Computed values

| Compound | Symmetry | Case | expt. | Theory | Remark | Result |
|---|---|---|---|---|---|---|
| YSc₂AlN₄ (yttrium scandium aluminum nitride) | Cm | under biaxial strain of +0.75% in the (100) plane | - | PET-OMAD-S (machine-learned potential) | - | volume 11.5 Å³ per atom |
| α-P₂W | - | - | - | SCAN | - | density of states within about 0.2 eV of the Fermi level 0.232 states/eV per atom |
| AlGaHfMoO8 | Cm | +1.2% biaxial strain in the (010) plane | - | DFT-r2SCAN | - | lattice constant a 12.62 Å; lattice constant b 3.776 Å; lattice constant c 6.570 Å; density 5.552 g/cm³; mean distance to the nearest neighbour 1.854 Å; shortest distance from Mo to its first shell of neighbours 1.767 Å |
| SrSnS3 | P63mc | - | - | DFT-HSE06 | - | computed smallest direct gap 1.184 eV |
| La2TaNbO8 | P2 | on the lattice of Lu2TaNbO8 | - | DFT-r2SCAN | - | computed band gap 4.17 eV |
| hexagonal La₂O₃ | P-3m1 | uniaxial strain ε = -2% along [0001] | La2O3 (C-form, Ia-3): optical gap 5.6 eV (film, onset of strong absorption, UV absorption edge) | HSE06@PBE | - | computed smallest direct gap 5.868 eV |
| Ru-Ni-Al compound RuNiAl₂ | P4/mmm | under biaxial strain of -2% in the (001) plane | - | PET-OMat-S (machine-learned potential) | - | lowest optical phonon at the zone centre (negative if imaginary) 170.5 cm⁻¹ |
| ordered InSe₀.₅S₀.₅ | Pm | under biaxial strain of -1.2% in the (001) plane | - | HSE06@PBE | - | computed smallest direct gap 1.389 eV |
| CoPt₄Pd₃Si₈ (cobalt platinum palladium silicide) | Pm | - | - | DFT-r2SCAN | - | shortest distance from Si to its first shell of neighbours 2.307 Å; longest distance from Si to its first shell of neighbours 2.811 Å |
| Lu-Zr-Pt compound LuZrPt₄ | F-43m | - | - | DFT-PBEsol | - | density 16.65 g/cm³; mean distance to the nearest neighbour 2.794 Å; lattice constant a 7.474 Å; mean distance from the Lu site to its 16 nearest neighbours 3.133 Å |
| BrCo₂N | P-4m2 | - | - | DFT-PBEsol | - | bulk modulus 99 GPa |
| Pb2SnNb3O9 | P-3m1 | +1.6% biaxial strain in the (0001) plane | - | DFT-PBE | - | volume 13.7 Å³ per atom |
| SnWS₄ (tin tungsten sulfide) | P2/m | using the SnWSe₄ cell parameters | - | DFT (LDA) | doubtful | density of states within about 0.2 eV of the Fermi level 0.212 states/eV per atom |
| ScBa₂TaO₆ (scandium barium tantalum oxide) | Pmm2 | - | - | PW91 | - | volume 14.3 Å³ per atom |
| Fe-Co-Pt-Cu compound Fe₂Co₃Pt₇Cu₂ | P4mm | - | - | DFT-PBEsol | - | volume 13.2 Å³ per atom |
| BaMgTi₂O₆ (barium magnesium titanium oxide) | R3m | - | - | DFT-PBE | - | electron effective mass 2.19 electron masses |
| SeTe₇V₃W | Pm | using the WMo₃SeTe₇ cell parameters | - | r2SCAN+rVV10 | - | mean distance to the nearest neighbour 2.664 Å; mean distance from the V site to its 8 nearest neighbours 2.742 Å |
| CuCl₂ (copper chloride) | P4/mmm | - | CuCl2 (C2/m): formation enthalpy -0.7604 eV/atom (298 K) | PBE+D4 | - | formation energy -0.33 eV per atom |
| GeMgO₆Sn₄ | P4mm | at a pressure of 3 GPa | - | rev-vdW-DF2 | - | change in volume -8.243 % |
| Ag₂CO₃ | C2/m | - | Ag2CO3 (P21/m): formation enthalpy -505.8 kJ/mol, or -0.8737 eV/atom (298 K) | DFT-PBEsol | doubtful: it includes the strain energy of another functional's geometry | formation energy -0.64 eV per atom |
| ordered Sc₀.₇₅In₀.₂₅N | C2/m | at a pressure of 6 GPa | - | DFT-PBE | - | lattice constant a 10.57 Å; lattice constant b 3.208 Å; lattice constant c 5.536 Å; density 5.487 g/cm³; mean distance to the nearest neighbour 2.223 Å; shortest distance from Sc to its first shell of neighbours 2.202 Å |
| Cd₃S₂Se₂Zn | Pm | under biaxial strain of +1.2% in the (001) plane | - | DFT-PBEsol | - | hole mass (harmonic mean over directions) 0.214 m_e; energy relative to the unstrained cell 1.931 meV/atom; mean in-plane stress, positive in tension 1.180 GPa |
| AsI₂LuPb | P-6m2 | - | - | rVV10 | - | volume 43.6 Å³ per atom |
| rock-salt LiCl | Fm-3m | -2% biaxial strain in the (110) plane | unstrained LiCl (rock salt, Fm-3m): band gap 9.4 eV (mostly low-temperature values) | PBE0 | - | computed band gap 8.77 eV |
| W3Re7 | P3m1 | - | - | DFT-r2SCAN | - | volume 15.2 Å³ per atom |
| Sr₂HfZrN₄ (strontium hafnium zirconium nitride) | C2/m | uniaxial strain ∥ [100]: +4.5%, transverse dimensions constant | - | DFT-PBEsol | - | mean distance to the nearest neighbour 2.358 Å; shortest distance from Hf to its first shell of neighbours 2.257 Å; longest distance from Hf to its first shell of neighbours 2.266 Å |
| AsGaNSb | R3m | - | - | DFT-PBE | - | formation energy 0.18 eV per atom |
| MoSi2-type AlCr₂ | - | - | - | RPBE | - | volume 12.9 Å³ per atom |
| Ga₅InS₂Se₄ | Cm | - | - | PBE+D3(BJ) | - | volume 24.4 Å³ per atom |
| Co-Pd compound CoPd₃ | P4/mmm | at a pressure of 4 GPa | CoPd3 (phase not stated) at ambient pressure: ordered moment 1.92 μB (for Co, neutron diffraction) | DFT (LDA) | - | density of states within about 0.2 eV of the Fermi level 1.662 states/eV per atom; mean Fermi velocity 2.031 10⁵ m/s; spin polarisation near the Fermi level -47.62 %; largest spin moment on one atom 1.932 μB |
| RuPb2TaO6 | Fm-3m | -1% biaxial strain in the (111) plane | - | DFT-PBE | - | volume 13.0 Å³ per atom |
| Sr₂ZrTiO₆ (strontium zirconium titanium oxide) | I4/m | - | - | DFT (LDA) | doubtful: it includes the strain energy of another functional's geometry | formation energy -3.58 eV per atom |